Crystal & Symmetry & Method & Result \\
\hline
Na₂CuP & Cmcm & r2SCAN & modulus of the copper nuclear quadrupole coupling e²Qq/h 52.1 MHz; max. NQR freq. (Cu) 26.3 MHz; Vzz(P) -0.51 ×10²¹ V/m²; asymmetry parameter η of the P EFG tensor 0.67 \\
LaZrSb & I4/mmm & r2SCAN+rVV10 & modulus of the zirconium nuclear quadrupole coupling e²Qq/h 4.47 MHz; max. NQR freq. (Zr) 1.20 MHz; Vzz(Sb) 2.47 ×10²¹ V/m²; asymmetry parameter η of the Sb EFG tensor 0.00; modulus of the antimony nuclear quadrupole coupling e²Qq/h 32.5 MHz; max. NQR freq. (Sb) 9.75 MHz \\
Zr₂VRh & P4/mmm & r2SCAN & modulus of the vanadium nuclear quadrupole coupling e²Qq/h 3.61 MHz; max. NQR freq. (V) 0.774 MHz; Vzz(Rh) -8.34 ×10²¹ V/m²; asymmetry parameter η of the Rh EFG tensor 0.00 \\
TaPd₅Al & P4/mmm & r2SCAN & modulus of the aluminum nuclear quadrupole coupling e²Qq/h 0.767 MHz; max. NQR freq. (Al) 0.230 MHz \\
Na2Mg2FeH8 & Pbam & r2SCAN & modulus of the magnesium nuclear quadrupole coupling e²Qq/h 4.80 MHz; max. NQR freq. (Mg) 1.44 MHz; Vzz(Fe) 2.98 ×10²¹ V/m²; asymmetry parameter η of the Fe EFG tensor 0.39 \\
Zr2NiAl8 & P4/mmm & r2SCAN & modulus of the nickel nuclear quadrupole coupling e²Qq/h 8.44 MHz; max. NQR freq. (Ni) 4.22 MHz \\
Y₃Rh₉Sn₃As₂ & P6̄2m & r2SCAN & modulus of the arsenic nuclear quadrupole coupling e²Qq/h 19.9 MHz; max. NQR freq. (As) 9.94 MHz \\
Th2Pd2In & P4/mbm & r2SCAN & modulus of the palladium nuclear quadrupole coupling e²Qq/h 197 MHz; max. NQR freq. (Pd) 57.9 MHz; Vzz(In) 7.07 ×10²¹ V/m²; asymmetry parameter η of the In EFG tensor 0.00; modulus of the indium nuclear quadrupole coupling e²Qq/h 132 MHz; max. NQR freq. (In) 22.0 MHz \\
BaMg₂Ni & Cmcm & r2SCAN & modulus of the magnesium nuclear quadrupole coupling e²Qq/h 7.09 MHz; max. NQR freq. (Mg) 2.05 MHz; Vzz(Ni) 2.46 ×10²¹ V/m²; asymmetry parameter η of the Ni EFG tensor 0.50; modulus of the nickel nuclear quadrupole coupling e²Qq/h 9.63 MHz; max. NQR freq. (Ni) 5.02 MHz \\
ordered Sc₃AsSe₁.₅S₀.₅ & C2/m & r2SCAN & modulus of the sulfur nuclear quadrupole coupling e²Qq/h 1.05 MHz; max. NQR freq. (S) 0.595 MHz \\
La₃CoGa₅ & P6̄2m & r2SCAN & modulus of the cobalt nuclear quadrupole coupling e²Qq/h 19.1 MHz; max. NQR freq. (Co) 4.10 MHz \\
ScCu₂In & P6₃/mmc & r2SCAN & modulus of the copper nuclear quadrupole coupling e²Qq/h 9.08 MHz; max. NQR freq. (Cu) 4.54 MHz; Vzz(In) 19.4 ×10²¹ V/m²; asymmetry parameter η of the In EFG tensor 0.00; modulus of the indium nuclear quadrupole coupling e²Qq/h 363 MHz; max. NQR freq. (In) 60.4 MHz \\
Na2H2Te & C2/c & r2SCAN & modulus of the hydrogen nuclear quadrupole coupling e²Qq/h 0.213 MHz; max. NQR freq. (H) 0.160 MHz; Vzz(Te) -0.84 ×10²¹ V/m²; asymmetry parameter η of the Te EFG tensor 0.13 \\
ordered Ta₀.₅Nb₀.₅Te₂ & P6̄m2 & r2SCAN+rVV10 & modulus of the niobium nuclear quadrupole coupling e²Qq/h 62.8 MHz; max. NQR freq. (Nb) 10.5 MHz \\
LaRuGe & I4/mmm & r2SCAN & modulus of the ruthenium nuclear quadrupole coupling e²Qq/h 32.3 MHz; max. NQR freq. (Ru) 9.70 MHz; Vzz(Ge) 3.47 ×10²¹ V/m²; asymmetry parameter η of the Ge EFG tensor 0.00; modulus of the germanium nuclear quadrupole coupling e²Qq/h 16.5 MHz; max. NQR freq. (Ge) 2.74 MHz \\
Rb2Cu(H2P2O7)2·2H2O & P-1 & r2SCAN+U & modulus of the copper nuclear quadrupole coupling e²Qq/h 130 MHz; max. NQR freq. (Cu) 65.3 MHz \\